Computed values

Compound, System, Theory, Shortest bond from adsorbate C to surface Ir [Å], Longest C-C bond length within the adsorbate [Å]
flake-C13 adsorbed on Ir(111), "flake-C13: three fused rings of six bare carbon atoms, around one that they share", rev-vdW-DF2, 1.99, 1.50